Formula  Space group  Method  Calculated density [g/cc]  Decomposition energy (negative if stable) [meV/atom]  Atomisation energy per atom [eV atom⁻¹]  measured
SbF3  No. 20  r²SCAN+rVV10  4.50  23  3.85  SbF3 (Ama2): cohesive energy 352 kcal/mol, or 3.82 eV per atom (298 K); SbF3 (orthorhombic, Ama2): density 4.379 g/cm³ (294 K)